Q: What does DFT-r2SCAN give for Bi3RuO7 (C2221)?
A: The elongation of the equilibrium shape is 1, the flatness of the equilibrium shape is 1.082, the share of the equilibrium shape on its main form of face is 33 %, the mean surface energy of the equilibrium shape is 0.62 J/m², the formation energy of a 5 nm particle is -1.165 eV per atom and the sphericity of the equilibrium shape is 0.95.

Q: What does DFT-r2SCAN give for stannite-type HgCu$_2$SiTe$_4$?
A: The elongation of the equilibrium shape is 1, the flatness of the equilibrium shape is 1.22, the share of the equilibrium shape on its main form of face is 40 %, the mean surface energy of the equilibrium shape is 0.36 J/m², the formation energy of a 5 nm particle is -0.070 eV per atom and the sphericity of the equilibrium shape is 0.93.

Q: What does r2SCAN+U give for 2H-CrCuO$_2$?
A: The elongation of the equilibrium shape is 1.655, the flatness of the equilibrium shape is 1, the share of the equilibrium shape on its main form of face is 63 %, the mean surface energy of the equilibrium shape is 1.50 J/m², the formation energy of a 5 nm particle is -1.624 eV per atom and the sphericity of the equilibrium shape is 0.91.

Q: What does DFT-r2SCAN give for Al$_5$Ir$_3$Y$_2$ (Ibam)?
A: The elongation of the equilibrium shape is 1.01, the flatness of the equilibrium shape is 1.07, the share of the equilibrium shape on its main form of face is 20 %, the mean surface energy of the equilibrium shape is 1.699 J/m², the formation energy of a 5 nm particle is -0.707 eV per atom and the sphericity of the equilibrium shape is 0.97.

Q: What does r2SCAN+rVV10 give for CdGa2Se2S2 (C2)?
A: The elongation of the equilibrium shape is 1.04 and the flatness of the equilibrium shape is 1.067.

Q: What does r2SCAN+rVV10 give for Sc$_3$RbS$_4$ (P6$_3$/mmc)?
A: The elongation of the equilibrium shape is 1, the flatness of the equilibrium shape is 1.38, the share of the equilibrium shape on its main form of face is 36 %, the mean surface energy of the equilibrium shape is 0.81 J/m², the formation energy of a 5 nm particle is -1.947 eV per atom and the sphericity of the equilibrium shape is 0.91.

Task: estimate the DFT-r2SCAN result for ScNi3B2 (Imma).
Answer: elongation of the equilibrium shape 1.04, flatness of the equilibrium shape 1.04, share of the equilibrium shape on its main form of face 18 %, mean surface energy of the equilibrium shape 2.276 J/m², formation energy of a 5 nm particle -0.380 eV per atom and sphericity of the equilibrium shape 0.97

Task: estimate the DFT-r2SCAN result for SnAlMo$_3$Nb$_3$ (R3).
Answer: elongation of the equilibrium shape 1.01, flatness of the equilibrium shape 1, mean surface energy of the equilibrium shape 2.46 J/m², formation energy of a 5 nm particle 0.107 eV per atom and sphericity of the equilibrium shape 0.98

Task: estimate the DFT-r2SCAN result for GaTi$_4$C$_3$ MAX phase.
Answer: elongation of the equilibrium shape 1.15, flatness of the equilibrium shape 1, share of the equilibrium shape on its main form of face 43 %, mean surface energy of the equilibrium shape 2.269 J/m², formation energy of a 5 nm particle -0.717 eV per atom and sphericity of the equilibrium shape 0.90

Q: What does r2SCAN+rVV10 give for FeSbTe (P2$_1$/c)?
A: The elongation of the equilibrium shape is 1, the flatness of the equilibrium shape is 1.06, the share of the equilibrium shape on its main form of face is 22 %, the mean surface energy of the equilibrium shape is 1.23 J/m², the formation energy of a 5 nm particle is 0.192 eV per atom and the sphericity of the equilibrium shape is 0.93.

Q: What does DFT-r2SCAN give for quadruple perovskite Fe$_4$Cu$_3$LaO$_{12}$?
A: The elongation of the equilibrium shape is 1, the flatness of the equilibrium shape is 1, the mean surface energy of the equilibrium shape is 1.074 J/m² and the formation energy of a 5 nm particle is -1.496 eV per atom.

Task: estimate the DFT-r2SCAN result for Zr4O (R-3).
Answer: elongation of the equilibrium shape 1.03, flatness of the equilibrium shape 1, share of the equilibrium shape on its main form of face 32.5 %, mean surface energy of the equilibrium shape 1.85 J/m², formation energy of a 5 nm particle -0.941 eV per atom and sphericity of the equilibrium shape 0.95

Task: estimate the r2SCAN+rVV10 result for Ca$_3$Ba (P6$_3$/mmc).
Answer: elongation of the equilibrium shape 1.03, flatness of the equilibrium shape 1, share of the equilibrium shape on its main form of face 47 %, mean surface energy of the equilibrium shape 0.51 J/m², formation energy of a 5 nm particle 0.185 eV per atom and sphericity of the equilibrium shape 0.96

Task: estimate the r2SCAN+rVV10 result for Sc$_4$BSe$_3$ (Cmmm).
Answer: elongation of the equilibrium shape 1.07, flatness of the equilibrium shape 1.02, share of the equilibrium shape on its main form of face 67 %, mean surface energy of the equilibrium shape 0.884 J/m², formation energy of a 5 nm particle -1.432 eV per atom and sphericity of the equilibrium shape 0.81

Task: estimate the DFT-r2SCAN result for IrZr$_3$ (I$\bar{4}$2m).
Answer: elongation of the equilibrium shape 1, flatness of the equilibrium shape 1, share of the equilibrium shape on its main form of face 20 %, mean surface energy of the equilibrium shape 1.813 J/m², formation energy of a 5 nm particle -0.285 eV per atom and sphericity of the equilibrium shape 0.98

Q: What does DFT-r2SCAN give for ErUN2 (P4/mmm)?
A: The elongation of the equilibrium shape is 1.07, the flatness of the equilibrium shape is 1, the share of the equilibrium shape on its main form of face is 67 %, the mean surface energy of the equilibrium shape is 1.27 J/m², the formation energy of a 5 nm particle is -1.610 eV per atom and the share of the equilibrium shape on {001} is 28.4 %.